DFT results

[PET-OMAD-S (machine-learned potential)] L10 NbIr, -0.5% uniaxial strain parallel to [100] (remark: without LO-TO splitting): highest zone-center phonon frequency = 207 cm-1
[DFT (PBEsol)] SrSnS3 (space group Pnma), on the lattice of CaSnS3 (remark: doubtful): mean electronic relative permittivity = 9.462, long-wavelength refractive index (mean over directions) = 3.076
[PBEsol+SOC] BaMgAlSn2 (space group I-4m2): density of states within about 0.2 eV of the Fermi level = 0.392 states/eV per atom
[DFT (PBEsol)] BaScGeF (space group No. 129), +1% biaxial strain parallel to (110): computed smallest direct gap = 0.551 eV
[PET-OMat-S (machine-learned potential)] Rb2CdO2 (space group No. 139) (remark: without LO-TO splitting): highest zone-center phonon frequency = 603 cm-1
[rVV10] SnGe3Se2Te2 (space group No. 160): volume = 28.1 Å³/atom
[r2SCAN meta-GGA] HfZrGe2Sb2 (space group No. 74): volume = 20.9 Å³/atom
[HSE06 hybrid DFT] Mg3Hf5ZrN3 (space group No. 8): density of states within about 0.4 eV of the Fermi level = 0.386 states/eV per atom